Calculated properties

PBEsol+DMFT predicts that a (10-10)-oriented surface of GaNi$_{4}$Zr$_{2}$Sb (#164) (3.6 Å film) has a calculated VBM–CBM gap of 0.0 eV.
LDA predicts that a (11-20)-oriented surface of BiInTe$_{2}$ (#160) (6.6 Å film) has a calculated VBM–CBM gap of 0.5 eV.